crystal & symmetry & method & result & measured \\
\hline
SnO2 & I4/m, #87 & HSE & calculated E_g (direct) 3.934 eV & SnO2 (P42/mnm): band gap = 3.6 eV (n-type) \\
TiPt5 & Cmmm & GGA-PBEsol & bulk modulus B_0 270 GPa & - \\